DFT results

| Compound | Symmetry | Theory | Result | expt. |
|---|---|---|---|---|
| GaZr2AsS2 | P-4m2 | DFT (r2SCAN) | crystal density 6.08 g/cc; E_coh per atom 5.22 eV atom⁻¹; Fermi-level density of states 0.125 per eV per atom | - |
| Cs2SnTeSe2 | C2/m | r²SCAN+rVV10 | crystal density 4.35 g/cc; signed distance to the hull of all other phases (positive above) 14 meV atom⁻¹; E_coh per atom 3.18 eV atom⁻¹ | - |
| rock-salt LaSb | Fm-3m | DFT (r2SCAN) | crystal density 6.12 g/cc; signed distance to the hull of all other phases (positive above) -291 meV atom⁻¹; E_coh per atom 4.77 eV atom⁻¹; Fermi-level density of states 0.06 per eV per atom | cohesive energy 913 kJ/mol (heats of formation) |
| CsSc3Te5 | C2/m | r²SCAN+rVV10 | crystal density 5.10 g/cc; signed distance to the hull of all other phases (positive above) -8 meV atom⁻¹; E_coh per atom 4.38 eV atom⁻¹ | - |
| MgFeAl2Cr2O8 | Imm2 | DFT (r2SCAN) | crystal density 4.36 g/cc; signed distance to the hull of all other phases (positive above) 18 meV atom⁻¹; E_coh per atom 5.78 eV atom⁻¹ | - |
| Tl2Mg12Zn12Te13Se13 | P1 | HSEsol | crystal density 4.81 g/cc; signed distance to the hull of all other phases (positive above) 63 meV atom⁻¹ | - |
| LiZnGaSi3S3 | Pmc2_1 | r²SCAN+rVV10 | crystal density 3.00 g/cc; signed distance to the hull of all other phases (positive above) 20 meV atom⁻¹; E_coh per atom 4.06 eV atom⁻¹ | - |
| Ti3Ga2N2 | P63/mmc | DFT (r2SCAN) | crystal density 5.74 g/cc; signed distance to the hull of all other phases (positive above) 42 meV atom⁻¹; E_coh per atom 5.48 eV atom⁻¹; Fermi-level density of states 0.50 per eV per atom | - |
| Na2Y2Cd3 | I4/mmm | r²SCAN+rVV10 | crystal density 4.95 g/cc; signed distance to the hull of all other phases (positive above) 73 meV atom⁻¹; E_coh per atom 2.34 eV atom⁻¹; Fermi-level density of states 0.68 per eV per atom | - |
| Ag7NiAl7SiTe16 | P2 | HSEsol | crystal density 5.41 g/cc; signed distance to the hull of all other phases (positive above) 53 meV atom⁻¹ | - |
| Rb2ThO3 | C2/m | r²SCAN+rVV10 | crystal density 6.27 g/cc; signed distance to the hull of all other phases (positive above) -70 meV atom⁻¹; E_coh per atom 5.55 eV atom⁻¹ | Rb2ThO3 (rhombohedral): density 6.24 g/cm³ (X-ray density, X-ray diffraction) |
| TlW2O6 | Cmmm | DFT (r2SCAN) | crystal density 8.43 g/cc; signed distance to the hull of all other phases (positive above) 57 meV atom⁻¹; E_coh per atom 5.96 eV atom⁻¹; Fermi-level density of states 0.14 per eV per atom | - |
| CaVO2 | R-3m | r²SCAN+U | crystal density 4.40 g/cc; signed distance to the hull of all other phases (positive above) 26 meV atom⁻¹ | - |
| TaMo2O8 | Cm | r²SCAN+U+rVV10 | crystal density 5.30 g/cc; signed distance to the hull of all other phases (positive above) 63 meV atom⁻¹ | - |
| Ba5SrMg2Si4O16 | P2/c | PBE0 | crystal density 5.01 g/cc | - |
| WReSi4 | P4/mmm | DFT (r2SCAN) | crystal density 10.09 g/cc; signed distance to the hull of all other phases (positive above) 103 meV atom⁻¹; E_coh per atom 5.94 eV atom⁻¹; Fermi-level density of states 0.31 per eV per atom | - |
| Mg2Pt2SbTe | P-4m2 | DFT (r2SCAN) | crystal density 9.04 g/cc; signed distance to the hull of all other phases (positive above) 41 meV atom⁻¹; E_coh per atom 4.04 eV atom⁻¹; Fermi-level density of states 0.26 per eV per atom | - |
| CsCa2Nb3O10 | P2_1/c | DFT (r2SCAN) | crystal density 4.74 g/cc; signed distance to the hull of all other phases (positive above) -8 meV atom⁻¹; E_coh per atom 6.35 eV atom⁻¹ | - |
| Sr3LaSbTe2Se | R3m | r²SCAN+rVV10 | crystal density 5.09 g/cc; signed distance to the hull of all other phases (positive above) 48 meV atom⁻¹; E_coh per atom 4.52 eV atom⁻¹ | - |
| HgAl2Te4 | I-4 | r²SCAN+rVV10 | crystal density 5.65 g/cc; signed distance to the hull of all other phases (positive above) -29 meV atom⁻¹; E_coh per atom 3.06 eV atom⁻¹ | density 5.81 g/cm³ (defect chalcopyrite (uncertain)) |
| PbHf2Ge9O24 | P-31m | DFT (r2SCAN) | crystal density 7.29 g/cc; signed distance to the hull of all other phases (positive above) 48 meV atom⁻¹; E_coh per atom 5.33 eV atom⁻¹ | - |
| CsSc4Ir2Sn2 | P4/mmm | DFT (r2SCAN) | crystal density 6.27 g/cc; signed distance to the hull of all other phases (positive above) 214 meV atom⁻¹; E_coh per atom 4.80 eV atom⁻¹; Fermi-level density of states 0.45 per eV per atom | - |
| Y4Si2PO8Cl | P21/m | DFT (r2SCAN) | crystal density 4.48 g/cc; signed distance to the hull of all other phases (positive above) 69 meV atom⁻¹; E_coh per atom 6.56 eV atom⁻¹ | - |
| CsHf6Si6Sb4Te2 | Cmcm | r²SCAN+rVV10 | crystal density 7.44 g/cc; signed distance to the hull of all other phases (positive above) 65 meV atom⁻¹; E_coh per atom 5.18 eV atom⁻¹; Fermi-level density of states 0.27 per eV per atom | - |